First-principles data

clean (111) facet of Ir, inhibitor layer of (dimethylamino)trimethylsilane (bound by SiMe3(NMe2) → SiC5H14N* + ½ H2), lateral cell area 1.59 nm², 0.6 molecules per square nanometre / r2SCAN+rVV10 / vdW surface coverage fraction 0.27 / largest opening diameter 8.2 angstrom / mean height of the topmost atoms of the molecules above the surface 5.5 angstrom
a-HfO₂ with an OH site density of 6.7 sites/nm², full inhibitor layer of FC6H4NH2 (bound by FC6H4NH2 + OH* → C6H5NF* + H2O), lateral cell area 1.19 nm², 3.3 molecules per square nanometre / r2SCAN+rVV10 (remark: one patch of a glass that a learned potential made; some protons have moved) / vdW surface coverage fraction 0.91 / largest opening diameter 1.5 angstrom / mean height of the topmost atoms of the molecules above the surface 3.7 angstrom
TiN(100) (clean surface), inhibitor layer of 2,2,6,6-tetramethyl-3,5-heptanedione (enol) (bound by Hthd → C11H19O2* + ½ H2), lateral cell area 1.78 nm², 0.6 molecules per square nanometre / r2SCAN+rVV10 / vdW surface coverage fraction 0.31 / largest opening diameter 7.9 angstrom / mean height of the topmost atoms of the molecules above the surface 6.1 angstrom
clean (10-10) facet of Ru, inhibitor layer of (dimethylamino)trimethylsilane (bound by SiMe3(NMe2) → SiC5H14N* + ½ H2), lateral cell area 0.92 nm², 1.1 molecules per square nanometre / r2SCAN+rVV10 / vdW surface coverage fraction 0.48 / largest opening diameter 4.4 angstrom / mean height of the topmost atoms of the molecules above the surface 5.0 angstrom